r2SCAN gives an O atom (bonded to 1 In, 1 Ga and 1 Zn; to 1 In, 1 Ga and 2 Zn without the defect; 2.06 Å from the defect) at interstitial H (charge +1; as a hydroxyl; nearest metals Ga at 2.4 Å, Zn at 2.5 Å, In at 2.9 Å, Zn at 2.9 Å and Zn at 3.0 Å) in low-density a-InGaZnO₄ model with ρ = 5.24 g·cm⁻³ (remark: such values missed their lab check; a learned potential made the glass; includes a lasting rearrangement of the glass; the sign means little, as η is near 1) a ¹⁷O QCC (C_Q) of 4.12 MHz and a quadrupole asymmetry parameter η of 0.90.